Crystal & Space group & Case & Theory & Result \\
\hline
tetragonal BeCd4S5 & I-4 & 2 GPa & DFT (r2SCAN) & lowest optical phonon frequency at Γ (imaginary shown as negative) 61.31 1/cm; ε_∞ (isotropic average) 5.456; mean long-wavelength refractive index 2.336; birefringence (n_e − n_o) 0.010 \\
orthorhombic MgCd2S3 & Immm & +1.5% shear, axes [010] and [001] & DFT (r2SCAN) & lowest optical phonon frequency at Γ (imaginary shown as negative) 82.43 1/cm; κ_l,avg (300 K) 2.740 W/m·K; κ_l,avg (300 K, no isotope scattering) 2.752 W/m·K \\
Sb3Al2N5 & I-4m2 & on the lattice of In3Al2N5 & PET-OMat-S (machine-learned potential) & lowest optical phonon frequency at Γ (imaginary shown as negative) -254.2 1/cm \\
orthorhombic Sc5SbBi4 & Immm & - & PET-OMAD-S (machine-learned potential) & lowest optical phonon frequency at Γ (imaginary shown as negative) 43.27 1/cm \\
trigonal SnSiGe2 & P3m1 & - & SG4 & lowest optical phonon frequency at Γ (imaginary shown as negative) 33.05 1/cm \\
NaCuHgSnSe4 & I-4 & +1.2% biaxial strain in the (110) plane & SevenNet-0 (machine-learned potential) & lowest optical phonon frequency at Γ (imaginary shown as negative) 27.31 1/cm \\
Tl3Ga3SeS2Te3 & P1 & - & r2SCAN+D3(BJ) & lowest optical phonon frequency at Γ (imaginary shown as negative) 28.91 1/cm \\
trigonal Sn3Ge4C & P3m1 & - & DFT (r2SCAN) & lowest optical phonon frequency at Γ (imaginary shown as negative) 34.76 1/cm \\